Computed values

an intermediate species in the vapor-phase ligand exchange of NbI5 with BCl3 producing NbClI4 and BCl2I (in the singlet state, with the new bonds and those yet to be cleaved) was studied in ωB97X-D3(BJ), where its B-I internuclear distance for the bond formed in going from reactants to products equals 2.34 Å and its B-I MBO (bond formed on reaction) equals 0.73.